Within r2SCAN+rVV10, rhombohedral ZnGa3As3Te (R3m, rhombohedral) is found to have a bulk elastic modulus of 67 GPa.
Within r2SCAN meta-GGA, the triclinic Fe3Al2Si3 (010) surface (P-1, triclinic) (NSP calculation) is found to have a surface energy per unit area of 2.00 J/m2.